Calculated properties

Compound  Symmetry  System  Theory  Result
Fe<sub>2</sub>TlSe<sub>2</sub>  I4/mmm  (1 0 0) slab, 7.2 Å film  DFT-r2SCAN  density of electronic states g(E) within roughly 0.2 eV on either side of the Fermi level 0.310 states/eV per atom; electron spin polarization in an energy window around E<sub>F</sub> -52.04 %; highest spin magnetic moment among all atomic sites 3.181 Bohr magnetons
ZnAlAsS  R3m  (11-20) slab, 5.9 Å film  r2SCAN+rVV10  ionisation energy 5.81 eV
LaZnAsN  R3m  -  PET-OMat-S (machine-learned potential)  min. optical phonon freq. at Γ (imag. as negative) 77.91 1/cm
FeNiGa<sub>6</sub>  Pmn2<sub>1</sub>  -  DFT-PBEsol  density of electronic states g(E) within roughly 0.4 eV on either side of the Fermi level 0.341 states/eV per atom; ΔE<sub>mix</sub> vs. P42/mnm NiGa<sub>3</sub> and P42/mnm FeGa<sub>3</sub> -12.66 meV per atom